First-principles data

## Cs2NaScCl6 double perovskite in Fm-3m, -1% biaxial strain in the (001) plane
DD-r2SCANH results
theoretical E_g^dir: 7.655 eV

## Cd2SnGeAs4 in Fmm2
DFT-LDA results
N(E) within ~0.4 eV of E_F: 0.194 states/eV per atom

## NpCl3 in P63/m, +1.5% uniaxial strain along [0001], other dimensions held
GGA-PBEsol results
magnetization M: 1.00 μB/atom

## hexagonal NbIr2 in P6/mmm
OFR2 results
N(E) within ~0.2 eV of E_F: 1.104 states/eV per atom
average Fermi velocity: 4.706 10⁵ m/s